DFT results

NbMoSe3Te in P-3m1, S substituting for Se (site 3 of 3), 1 in 18
functional: HSE
density of states N(E) averaged over approximately EF ± 0.4 eV: 0.346 states/eV per atom

Zr4NbCN4 in R-3m, neutral Nb-on-Zr antisite (next to 3 C and 3 N), 30-atom cell
functional: optPBE-vdW
density of states N(E) averaged over approximately EF ± 0.4 eV: 0.340 states/eV per atom

monoclinic ordered Hf0.75Ti0.25N in C2/m
functional: GGA-PBEsol
density of states N(E) averaged over approximately EF ± 0.4 eV: 0.353 states/eV per atom

cubic Sc2PdAg intermetallic in Fm-3m, neutral V_Pd, 32-site supercell
functional: HSE
density of states N(E) averaged over approximately EF ± 0.4 eV: 0.582 states/eV per atom

tetragonal FeCo2Ga intermetallic in P4/mmm, neutral Fe_Co, 32-site supercell
functional: r²SCAN
density of states N(E) averaged over approximately EF ± 0.4 eV: 0.491 states/eV per atom
DOS spin polarization near EF: -23.90 %
total magnetization of the cell: 43.38 μ_B
highest spin moment of any atom: 3.009 μ_B

Sc2Pt4AlGe in Amm2, neutral Al-on-Pt antisite (next to 2 Al, 1 Ge, 4 Pt and 4 Sc), 24-atom cell
functional: HISS
density of states N(E) averaged over approximately EF ± 0.4 eV: 0.225 states/eV per atom

La4Sn3 in I-43d, neutral C interstitial, 28-atom cell
functional: GGA-PBEsol
remark: doubtful: the average over energy may be far from the value at the Fermi level itself, and can even change the other way
density of states N(E) averaged over approximately EF ± 0.4 eV: 0.665 states/eV per atom

rhombohedral Ti7VCN7 in R3m
functional: r²SCAN+SOC
density of states N(E) averaged over approximately EF ± 0.4 eV: 0.430 states/eV per atom